Nb-Ru-Mo compound Nb₃Ru₄Mo (space group P4/mmm, #123), fixed Nb₃W₄Mo cell
functional: LDA
mean density of states in a window of roughly ±0.2 eV centred on EF: 1.619 states/eV per atom

RbLiMgSe₂ (rubidium lithium magnesium selenide) (space group I4̄m2, #119)
functional: PBEsol
Debye temperature from elastic wave velocities: 221.8 K